Simulation summary

[DFT (r2SCAN)] Sc5Te2(010) surface (Cmcm, No. 63), terminated by Sc over Te and 2 Sc: WF = 2.5 eV
[DFT (r2SCAN)] La2NiAl4Ge2(103) surface (I4/mmm, No. 139), terminated by La over Al: WF = 2.8 eV
[DFT (r2SCAN)] YZnAl(0001) surface (P63/mmc, No. 194), terminated by Y over ZnAl: WF = 2.7 eV
[DFT (r2SCAN)] BaHg(110) surface (Pm-3m, No. 221), terminated by BaHg over BaHg: WF = 2.5 eV
[DFT (r2SCAN)] MgHfZn4(0001) surface (P6/mmm, No. 191), terminated by Mg over 2 Zn: WF = 3.5 eV
[DFT (r2SCAN)] cubic Laves phase GdAl2(110) surface, terminated by GdAl over Al: WF = 3.5 eV
[DFT (r2SCAN)] Zr2Ni2GaBi (I-42d), (001) surface, ending in 2 Ni over Zr: WF = 3.8 eV
[DFT (r2SCAN)] U2Ir2Sn(100) surface (P4/mbm, No. 127), terminated by Ir over U: WF = 3.9 eV